Simulation summary

[rev-vdW-DF2] HCOOH adsorbed on Ru(0001) precovered with 9.8 O per nm², 1.02 nm² cell: minimum adsorbate–surface O–Ru distance = 2.15 Å, d_max(O-C) within the adsorbate = 1.31 Å, intramolecular C–H bond length of the adsorbed species = 1.10 Å, intramolecular O–H bond length of the adsorbed species = 1.01 Å
[r2SCAN+rVV10] ordered AlSb0.5As0.5 (P-4m2, #115), Ar_i defect, alloy with an ordered atomic arrangement: distance between Ar and its nearest neighbor As in the +2 charge state = 2.79 Å
[HSE06 ΔSCF on r2SCAN+rVV10 geometries] SiO2(101) (α-cristobalite, OSiMe3: 2.4 nm⁻², OH: 2.4 nm⁻²), N atom (in a molecule with no bond to the surface; bonded to 2 H and C; accepting an H bond from O, donating 2 H bonds to O) of intact adsorbed (3-aminopropyl)triethoxysilane, surface concentration Γ = 0.61 nm⁻² (remark: not checked against measurements; one of several forms of this termination): core-level N 1s binding-energy shift (relative to N bonded to 2 H and C in gaseous APTES) = -0.61 eV
[rev-vdW-DF2] OH-terminated 4H-SiC(0001) (one OH per surface Si atom), band of the O-H stretch of weakly hydrogen-bonded OH bonded to Mo and Si (2 modes per cell) at the reacting site after the step O-H* + MoO2Cl2 → O-MoO2Cl* + HCl, lateral cell size 1.0 nm² (remark: not checked against measurements; an idealized termination; the product may have lower forms): IR intensity per cell with the field normal to the surface = 17 km/mol
[PBE0-D3(BJ)//ωB97X-D3(BJ)] gas-phase ion-pair formation e⁻ + LaCl2(OtBu) → LaCl(OtBu)⁺ + Cl⁻ + e⁻ (remark: not checked against measurements): thermodynamic threshold (T = 0 K) = 6.90 eV
[r²SCAN] germanium (Ge), nearest-neighbor Si_Ge–As_Ge pair, at the measured lattice, charge +1, C3v symmetry, atom: the defect's Si, with 3 Ge and 1 As as neighbours: on-site force constant along the stiffest axis (all other atoms fixed) = 12.7 eV/Å², on-site force constant along the intermediate principal axis (all other atoms fixed) = 12.7 eV/Å², self-force constant along the softest principal axis with the rest of the lattice frozen = 10.5 eV/Å²
[LDA + Kubo-Greenwood on PBEsol geometries] MoSi2 (I4/mmm), randomly placed Mo atoms on Si sites, 12.2 per 100 lattice sites, or 18% of the Si sites, begun with parallel moments, atoms at rest, averaged over directions, two spin channels in parallel (remark: the true value may be far higher, owing to localization; the host has few or slow carriers, so it may be off severalfold; run without spin, though such a defect may be magnetic; a cell changed shape, which a film might not allow; relaxed without spin): ρ_res = 313 uOhm cm, ρ_res/c (c = defect concentration) = 26 μΩ cm per % of sites
[r2SCAN+rVV10] pristine Ti(0001), Si atom (in C5H14NSi; bonded to N and 3 C) of reacted SiMe3(NMe2) (split into C5H14NSi (on Ti) and H (on Ti)), surface concentration Γ = 0.84 nm⁻² (remark: other products may be lower): Si-N bond distance = 1.81 Å, shortest Si-C bond distance = 1.86 Å, max. Si-C bond distance = 1.87 Å, Δz above the uppermost heavy atom of the adsorbate-free surface = 3.7 Å